First-principles data

At the binary-encounter-Bethe (BEB) theory on G0W0 levels//ωB97X-D3(BJ) level, gaseous ZrCl3(dmp) (name: trichloro(3-dimethylaminopropyl)zirconium) (remark: not checked against measurements) shows a maximum total electron ionization cross section σ_max of 31.5 Å² and an electron kinetic energy at the ionisation cross-section peak (E_peak) of 71 eV.

At the r2SCAN+rVV10//rev-vdW-DF2 level, the reaction Rh(acac)(cod)* → Rh(cyclo[CCH2CH2CHCHCH2CH2CH])(acac)* + H* on Rh(211) precovered with 11.2 B per nm² (1.78 nm² cell, acac: acetylacetonate, cod: 1,5-cyclooctadiene) (remark: the same calculation in rev-vdW-DF2 missed its lab check on clean surfaces' barriers; the clean surface was searched harder than the layer; the slab's lower magnetic state isn't used; it binds differently on the clean surface) shows a coverage-induced shift of the transition-state energy from its clean-surface value, both relative to the gas phase of 0.88 eV.

According to harmonic transition-state theory on r2SCAN+rVV10//rev-vdW-DF2, the reaction SiH4* → SiH3* + H* on Si-terminated tetragonal MoSi2(112) precovered with 4.0 PF3 per nm² (1.24 nm² cell) (remark: the same calculation in rev-vdW-DF2 missed its lab check on clean surfaces' barriers; the layer has a lower arrangement that the search missed; the surface itself rearranges; counts from the reactant's rearranged layer; the top may be too high, as its layer is in a higher form than the reactant's; the search may have missed a lower arrangement of the layer) has a log10 of the reactive sticking probability at 300 °C, assuming no blocking by the layer of -5.7.

At the r2SCAN ΔSCF level, N on O's site next to interstitial Cu in monoclinic HfO2 (P21/c) (charge 0, on the O site with 4 Hf at 2.14 to 2.25 Å, atom: N with 1 Cu at 1.92 Å and 4 Hf at 2.16 to 2.27 Å, part of the defect) (remark: such values missed their lab check) shows a N 1s BE shift referenced to the nitrogen-on-oxygen defect with charge -1 of 0.86 eV, an initial-state N 1s binding-energy shift with respect to the N_O defect with charge -1 of 0.91 eV and a final-state contribution to the N 1s core-level shift relative to N on the O site in charge state -1 of -0.05 eV.

According to r2SCAN+rVV10 on rescaled rev-vdW-DF2 geometries, outward diffusion of S at the Si-terminated TaSi2(10-12) surface (1.0 S atoms/nm², from its most stable site up to 2.15 Å deep to that on the surface) (remark: not checked against measurements; a host atom moved far off its site; metastable, as a structure with a displaced host atom lies over 1 eV lower; a lower route may have been missed) has an overall energy barrier without zero-point correction of 0.65 eV.

At the DD-r2SCAN level, the Zr_Si-S_O complex in α-quartz SiO2 (P3_221) (most stable geometry for each charge state) (remark: depends on the cell's size; not checked against measurements) shows a ΔV_rel (q = +2, E_F = E_V) of 16.5 Å3, a relaxation volume in charge state +2 with the Fermi level at the conduction band minimum of 57.9 Å3, a formation energy shift per percent of tensile biaxial (001) strain, q = +2, at E_F = E_V of -115 meV/%, a minimum ∂E_form/∂ε over orientations, uniaxial tension along [100] with lateral relaxation, charge state +2, Fermi level at E_v of -182 meV/% and a maximum strain derivative of the defect formation energy over orientations, uniaxial tension along [100], charge state +2, Fermi level at the VBM of 38 meV/%.

According to r2SCAN meta-GGA, an added Re atom in TaB2 (P6/mmm) (having taken the site of one B, which it pushed off) has an atomic magnetic moment of rhenium of 0 Bohr magnetons, a relaxation volume ΔV_rel of 27.7 Å3 and a minimum Re-B distance of 1.99 angstrom.

At the r2SCAN on HSE06 geometries level, interstitial Au in 4H-SiC (P63mc) (4H polytype, charge +2, spin 1/2, about Cs symmetry, nucleus: Si with 4 C at 1.84 to 1.89 Å, 1.84 Å from the atom with the most spin, mean of 2 alike) (remark: the isotropic part lacks core polarization) shows an A_iso(²⁹Si) of 21.1 MHz and a silicon-29 dipolar hyperfine coupling constant (A∥ − A_iso)/2 of 0.44 MHz.

According to r2SCAN meta-GGA, an interstitial O atom near the interface of a Si2N2O layer on Si(001) (d = 0.3 Å into Si from interface 2, 2-fold Si coordination for q = 0, 2-fold for q = -2) (remark: one site in one model; one charge is only metastable; the defect moves or rebonds away from this site; the same calculation in HSE06 missed its lab check) has a 0/-2 trap level above the silicon valence band edge of 1.19 eV.

At the HISS level, the point defect Tc_Al in Al1 N1 (net magnetization 0 μB (q = 0), 1 μB (q = -1), metastable geometry for q = -1) shows a mass-weighted displacement ΔQ between charge states 0 and -1 of 1.13 amu^½ Å and a largest shift in atomic position between the relaxed 0 and -1 charge states of 0.15 angstrom.

According to HSE06 hybrid DFT, the Zr_Al-La_Al complex in corundum (Al2O3) (charge -1, spin 1, about C1 symmetry, nucleus: Zr with 6 O at 2.08 to 2.24 Å, part of the defect and with the most spin) (remark: hardly checked against measurements for such a metal; much of the isotropic part may be the PAW potential's error; the isotropic part is numerically unsure by about 3 MHz; the orbital term is left out, and may be large; the isotropic part lacks core polarization) has a ⁹¹Zr Fermi contact term A_iso of 53.6 MHz.

At the rev-vdW-DF2 level, the reaction HCOOH* → COOH* + H* on Ir(111) precovered with 1.2 (EtCp) per nm² (1.61 nm² cell) (remark: this method missed its lab check on clean surfaces' barriers; the clean surface's cell may differ in width) shows a coverage-induced shift of the transition-state energy from its clean-surface value, both relative to the gas phase of 0.03 eV.